Relaxed structures from a DFT study of Pt on Si's site in SiC (P63mc); 4H polytype, on the hexagonal site of Si

They can include metastable forms, forms that only their symmetry keeps from distorting, and reference structures, such as a clean host or a free molecule. Many lattices were held, and may come from another functional. Learned potentials proposed many of the starting structures, and made any amorphous part.

A supercell with the defect (80 C, 1 Pt and 79 Si atoms, charge +1, net moment 1 μB), relaxed in HSE06:
160
Lattice="-6.1558 10.6622 0 7.6948 -2.6655 -10.0772 -12.3116 -5.3311 0" pbc="T T T"
Si 1.539 2.664 -10.076
Si -0.001 5.33 -10.075
Si 3.079 5.33 -10.076
C -1.637 -2.618 -8.274
C -6.166 5.225 -8.269
C -6.158 -5.33 -8.189
C -3.085 -5.335 -8.192
C -7.695 -2.666 -8.188
C -4.626 -2.661 -8.195
C 4.624 -2.66 -8.188
C 1.625 -2.615 -8.234
C -9.234 -0.001 -8.187
C -6.156 -0.001 -8.188
C -3.088 0.002 -8.196
C 0 0.004 -8.186
C 3.084 0.004 -8.188
C -10.773 2.665 -8.188
C -7.695 2.658 -8.192
C -4.622 2.656 -8.195
C -1.54 2.666 -8.187
C 1.539 2.666 -8.186
C -3.076 5.33 -8.185
C 0 5.331 -8.185
Si -4.626 -6.224 -7.558
Si -6.165 -3.557 -7.558
Si -3.118 -3.572 -7.55
Pt -0.016 -3.562 -7.556
Si -7.697 -0.889 -7.558
Si -4.623 -0.889 -7.555
Si 4.619 -0.886 -7.553
Si -9.24 1.771 -7.557
Si -6.159 1.77 -7.555
Si -3.072 1.78 -7.553
Si 0 1.785 -7.555
Si 3.077 1.783 -7.555
Si -1.534 4.439 -7.555
Si 1.538 4.443 -7.557
Si 0.006 7.105 -7.555
Si -1.539 -0.855 -7.544
Si 1.542 -0.85 -7.536
Si -7.731 4.418 -7.548
Si -4.59 4.427 -7.542
Si -3.044 7.094 -7.535
C -7.693 -6.219 -5.66
C -9.234 -3.553 -5.663
C -6.154 -3.554 -5.665
C -3.074 -3.553 -5.662
C -10.775 -0.889 -5.664
C -7.695 -0.888 -5.665
C -4.617 -0.889 -5.664
C -1.539 -0.889 -5.659
C 1.541 -0.885 -5.652
C -12.31 1.778 -5.662
C -9.233 1.778 -5.665
C -6.156 1.778 -5.664
C -3.079 1.777 -5.663
C -0.003 1.776 -5.662
C -10.77 4.445 -5.665
C -7.692 4.446 -5.66
C -4.617 4.442 -5.658
C -1.542 4.442 -5.662
C -3.072 7.11 -5.65
C -6.133 7.119 -5.49
Si -9.227 -5.325 -5.036
Si -6.152 -5.329 -5.041
Si -7.694 -2.664 -5.045
Si -4.618 -2.663 -5.04
Si -1.552 -2.651 -5.005
Si -9.235 0 -5.046
Si -6.157 0 -5.044
Si -3.081 0.002 -5.037
Si 0.001 0.004 -5.03
Si -13.84 2.67 -5.032
Si -10.77 2.669 -5.042
Si -7.694 2.664 -5.04
Si -4.617 2.662 -5.037
Si -1.539 2.666 -5.036
Si 1.538 2.666 -5.043
Si -9.234 5.332 -5.033
Si -6.15 5.31 -5.003
Si -3.074 5.331 -5.029
Si 0 5.331 -5.042
Si -4.585 8.015 -4.993
C -9.233 -5.332 -3.15
C -10.777 -2.669 -3.156
C -7.694 -2.667 -3.156
C -4.614 -2.667 -3.152
C -12.316 -0.002 -3.155
C -9.236 0 -3.157
C -6.154 0 -3.154
C -10.771 2.669 -3.155
C -7.694 2.667 -3.152
C -12.307 5.33 -3.154
C -3.077 -0.002 -3.149
C 0 -0.001 -3.145
C -13.847 2.666 -3.145
C -4.617 2.666 -3.149
C -1.54 2.664 -3.149
C -9.232 5.331 -3.147
C -6.155 5.322 -3.124
C -3.079 5.33 -3.144
C -7.7 8 -3.125
C -4.602 8.004 -3.116
Si -10.771 -4.443 -2.521
Si -7.692 -4.448 -2.536
Si -12.312 -1.778 -2.524
Si -9.239 -1.78 -2.541
Si -6.153 -1.779 -2.535
Si -3.083 -1.773 -2.51
Si -13.849 0.889 -2.519
Si -10.779 0.892 -2.539
Si -7.695 0.891 -2.536
Si -4.613 0.89 -2.529
Si -1.538 0.889 -2.518
Si -6.155 3.546 -2.51
Si -15.377 3.559 -2.504
Si -12.308 3.554 -2.523
Si -9.232 3.554 -2.522
Si -3.077 3.553 -2.518
Si -10.771 6.22 -2.521
Si -7.695 6.218 -2.509
Si -4.612 6.219 -2.507
Si -6.152 8.888 -2.507
C -10.772 -4.444 -0.623
C -12.312 -1.778 -0.626
C -9.241 -1.782 -0.645
C -6.154 -1.781 -0.637
C -13.852 0.889 -0.623
C -10.786 0.896 -0.648
C -7.697 0.892 -0.638
C -4.61 0.892 -0.633
C -1.538 0.888 -0.622
C -6.156 3.55 -0.616
C -15.384 3.555 -0.613
C -12.31 3.554 -0.625
C -9.232 3.553 -0.623
C -3.078 3.554 -0.622
C -13.849 6.205 -0.645
C -10.771 6.22 -0.622
C -7.695 6.219 -0.616
C -4.616 6.218 -0.615
C -9.236 8.886 -0.615
C -6.155 8.885 -0.615
Si -7.701 -2.674 -0.067
Si -9.245 -0.001 -0.07
Si -6.158 -0.002 -0.051
Si -10.778 -2.669 -0.011
Si -12.316 -0.001 -0.012
Si -3.077 -0.001 -0.003
Si -0.001 -0.001 -0.001
Si -13.849 2.664 -0.001
Si -10.774 2.665 -0.014
Si -7.696 2.665 -0.004
Si -4.617 2.665 -0.003
Si -1.541 2.664 -0.003
Si -15.39 5.33 -0.007
Si -12.311 5.329 -0.013
Si -9.234 5.33 -0.001
Si -3.079 5.33 -0.001
Si -10.773 7.995 -0.004
